We ran r2SCAN on the (11-20) surface of RuPt (space group P-6m2) (5.5 Å film) and found that its mean distance to the nearest neighbour is 2.560 Å, its distance between the film's outermost nuclei is 4.023 Å and its shortest distance between two atoms is 2.505 Å. When the ZnMnO2 (11-20) surface (space group P-6m2) (7.1-Å-thick slab) is calculated with PBEsol (remark: not the ground state), the mean distance to the nearest neighbour is 1.996 Å, the distance between the film's outermost nuclei is 5.411 Å and the shortest distance between two atoms is 1.948 Å. When the Ni6Pt (100) surface (space group C2/m) (14.9-Å-thick slab) is calculated with LDA, the mean distance to the nearest neighbour is 2.405 Å, the distance between the film's outermost nuclei is 14.09 Å and the shortest distance between two atoms is 2.366 Å. We ran rev-vdW-DF2 on an atomically thin sheet of GeBiSbTe4 (space group Pm) (2 layers thick) and found that its mean distance to the nearest neighbour is 2.998 Å, its height between the outermost atoms is 25.18 Å and its mean spacing of the layers is 13.97 Å. When an atomically thin sheet of Mo3SeS5 (space group Cm) (1 ML) is calculated with PBE+D3(BJ), the mean distance to the nearest neighbour is 2.415 Å, the height between the outermost atoms is 3.298 Å and the lattice constant a is 5.493 Å. When the Al2GaAs3 (100) surface (space group Imm2) (4.1-Å-thick slab) is calculated with PBE, the mean distance to the nearest neighbour is 2.423 Å, the distance between the film's outermost nuclei is 2.522 Å and the shortest distance between two atoms is 2.419 Å. We ran PBEsol on a (100)-oriented slab of WGeSi (approximately 8 Å thick, with Sn on the outermost Ge sites) and found that its mean distance to the nearest neighbour is 2.592 Å, its height between the outermost atoms is 7.376 Å and its distance from a replaced site to the nearest atom of the rest of the film is 2.773 Å. When the (11-20) surface of InGaAsSb (space group R3m) (8.5 Å film) is calculated with LDA, the mean distance to the nearest neighbour is 2.543 Å, the distance between the film's outermost nuclei is 7.601 Å and the shortest distance between two atoms is 2.442 Å. When the Sn2Li5 (0001) surface (space group R-3m) (13.2-Å-thick slab) is calculated with PBE, the mean distance to the nearest neighbour is 2.807 Å, the distance between the film's outermost nuclei is 12.47 Å and the shortest distance between two atoms is 2.762 Å. When the (001) surface of WMo2Si6 (space group C222) (13.2 Å film) is calculated with PBEsol, the mean distance to the nearest neighbour is 2.504 Å, the distance between the film's outermost nuclei is 11.03 Å and the shortest distance between two atoms is 2.428 Å. We ran PBEsol on the ordered Zr0.5Ti0.5Si2 (010) surface (space group Amm2) (5.4-Å-thick slab) and found that its mean distance to the nearest neighbour is 2.511 Å, its distance between the film's outermost nuclei is 3.888 Å and its shortest distance between two atoms is 2.387 Å. When the WSiC2 (11-20) surface (space group P3m1) (4.6-Å-thick slab) is calculated with PBEsol, the mean distance to the nearest neighbour is 1.867 Å, the distance between the film's outermost nuclei is 3.249 Å and the shortest distance between two atoms is 1.818 Å.